cubic Y2O3 in Ia-3, F on O's site next to N on O's site, charge 0, C1 symmetry
functional: HSE06 at r2SCAN's lattice
⟨d(N–Y)⟩ over 4 Y neighbors of the defect N: 2.241 Å
⟨d(F–Y)⟩ over 2 Y neighbors of the defect F: 2.341 Å